Calculated properties

tetragonal rutile O2Sn (+1.5% biaxial strain in the (110) plane) was studied in LDA, where its hole mass (harmonic mean over directions) equals 1.409 m_e, its energy relative to the unstrained cell equals 8.562 meV/atom and its mean in-plane stress, positive in tension equals 7.260 GPa. Within GLLB-SC, N8Si3Zr3 [Pm, no. 6] (remark: doubtful) is found to have a hole mass (harmonic mean over directions) of 1.838 m_e. ordered MgZr0.5Ti0.5S3 [R3, no. 146] was studied in optB86b-vdW, where its hole mass (harmonic mean over directions) equals 0.625 m_e. Within AM05, ordered In0.5Ga0.25Al0.25P [I-4, no. 82] (+2% biaxial strain in the (100) plane) is found to have a hole mass (harmonic mean over directions) of 0.218 m_e. Within PBEsol+D3, CO6Sn2 [C222, no. 21] (remark: doubtful) is found to have a hole mass (harmonic mean over directions) of 4.746 m_e. Within LDA, ZnGeO2 [P4mm] (on the lattice of PtGeO2) (remark: doubtful) is found to have a hole mass (harmonic mean over directions) of 0.663 m_e. ordered Hg0.2Zn0.8Se0.8Te0.2 [Imm2, no. 44] (+2.4% biaxial strain in the (001) plane) was studied in PBEsol+D3, where its hole mass (harmonic mean over directions) equals 0.173 m_e, its energy relative to the unstrained cell equals 4.712 meV/atom and its mean in-plane stress, positive in tension equals 1.241 GPa. Within GFN1-xTB (tight binding), AsB3P2 [I-4m2, no. 119] (+1% uniaxial strain along [100]) is found to have a hole mass (harmonic mean over directions) of 0.228 m_e, an energy relative to the unstrained cell of 1.228 meV/atom and a uniaxial stress, positive in tension of 3.157 GPa. O4SiTi [P2, no. 3] (-2.4% uniaxial strain along [010]) was studied in PBEsol (remark: doubtful), where its hole mass (harmonic mean over directions) equals 2.000 m_e. In the lab, unstrained Sb2Te3 (trigonal, R-3m) shows a hole mass of 0.34 m_e (density-of-states). Within PBE+D3(BJ), Sb2Te3 [Pnma, no. 62] (+1% biaxial strain in the (100) plane) (remark: doubtful) is found to have a hole mass (harmonic mean over directions) of 0.631 m_e. Within LDA, ordered PbHf0.5Zr0.5O3 [P4/mmm, no. 123] (remark: doubtful) is found to have a hole mass (harmonic mean over directions) of 1.608 m_e. ordered Cd0.5Zn0.5WO4 [P2, no. 3] (-1.2% uniaxial strain along [100]) was studied in PBEsol (remark: doubtful), where its hole mass (harmonic mean over directions) equals 1.055 m_e. Within GLLB-SC, GaN6Sc2Y3 [P3m1, no. 156] (+1.6% biaxial strain in the (11-20) plane) is found to have a hole mass (harmonic mean over directions) of 0.757 m_e. Within rSCAN, Pb2S4Sn [Ama2, no. 40] (remark: doubtful) is found to have a hole mass (harmonic mean over directions) of 0.969 m_e. O4SiZr [P4/nbm, no. 125] (+3% shear strain between [100] and [001]) was studied in r2SCAN (remark: doubtful), where its hole mass (harmonic mean over directions) equals 1.949 m_e. Al2Ga3InN6 [P3m1, no. 156] (+0.75% biaxial strain in the (0001) plane) was studied in PBE, where its hole mass (harmonic mean over directions) equals 0.703 m_e, its energy relative to the unstrained cell equals 1.443 meV/atom and its mean in-plane stress, positive in tension equals 2.659 GPa.